amorphous InGaZnO4 of low density (5.24 g/cm³), O atom (neighbours Ga at 1.83 Å (which has 4 O), Zn at 2.02 Å (4 O), In at 2.08 Å (5 O); 2.63 Å from the defect) at interstitial H (charge -1; as H on metal; nearest metals Ga at 1.5 Å, Ga at 2.8 Å, Zn at 3.0 Å, Ga at 3.1 Å and Zn at 3.7 Å) by HSE06 on r²SCAN geometries (remark: such values missed their lab check; a learned potential made the glass; usually not the lowest form at this charge) → nuclear quadrupole coupling constant C_Q of ¹⁷O 4.20 MHz, EFG asymmetry parameter η 0.73